Computed values

r2SCAN+rVV10 gives the reaction O-H* + Si(nPr)(OMe)3 → O-Si(OMe)3* + C3H8 (first ligand exchange) on OH-covered a-SiO2 with 4.1 OH nm⁻² (periodic surface cell, 1.45 nm²) (remark: one patch of a glass that a learned potential made) a formed Si-O bond length in the final state (FS) of 1.61 Å.
r2SCAN+rVV10 predicts that the etch step (*Si)2(*SiH)Si(OH) + OH(g) → Si-O-Si, with the radical bridging the two atoms whose bond has parted (OH• breaking the Si-Si dimer bond) on Si(100)-(2×1), with one H on each dimer atom (1.18 nm² cell) (remark: its electronic state is in doubt) has a d_Si-O (new bond, product) of 1.83 Å.